DFT results

Crystal & System & Functional & Remark & Transition level above valence band of amorphous Al2O3 (+1/0) [eV] & Transition level below conduction band of amorphous Al2O3 (+1/0) [eV] & Transition level above valence band of amorphous SiO2 (+1/0) [eV] & Transition level below conduction band of amorphous SiO2 (+1/0) [eV] & Transition level above valence band of amorphous Al2O3 (0/-1) [eV] & Transition level below conduction band of amorphous Al2O3 (0/-1) [eV] \\
\hline
near-interfacial H_i defect in an a-Al2O3/a-SiO2 stack & 3.6 Å from interface 1 in a-SiO2, bonded to 1 O for q = +1 and to 1 Si for q = -1 & DFT-HSE06 & one site in one model; a metastable level; its depth differs with its charge; this method missed its lab check & 5.42 & 0.02 & 5.94 & 1.53 & 2.31 & 3.12 \\